Crystal & System & Method & Remark & ΔE_f w.r.t. 0.25 BaZrO3 + 0.75 CaZrO3 (both perovskite) [meV per formula unit] \\
\hline
perovskite BaZrO3 with 6 Ba replaced by Ca in a supercell of 8 formula units & single quasi-random supercell, zero stress & HSE06 on r²SCAN+rVV10 geometries & not checked against measurements; the perovskite cell's tilts and polarity may come from its cation order & 128.9 \\